RbKBi2O4 (space group C2), (100) surface, 6.5 Å film / DFT-HSE06 / IP 5.3 eV
PbCdAg12Mg10 (space group C2/m) / DFT-HSE06 / cell volume per atom 19 Å3/atom
SnGe4S2Se3 (space group R3m), neutral V_Ge center (site 2 of 4), 40-atom simulation cell / DFT (LDA) / calculated widest DOS gap near the Fermi level E_F 0.218 eV / calculated electronic gap between occupied and empty levels 0.000 eV
CoAg2Cu (space group R3m) / EAM (force field) (remark: without LO-TO splitting) / highest optical phonon frequency at Γ 252 cm-1